Computed values

1. Cr2As (Fm-3m): PBEsol (remark: not the ground state) density ρ 6.754 g/cc, mean NN distance 2.426 Å, cell length a 5.604 Å, average of the 6 shortest interatomic distances from the As site 2.426 Å [lab value: Cr2As (P4/nmm): density 7.04 g/cm³]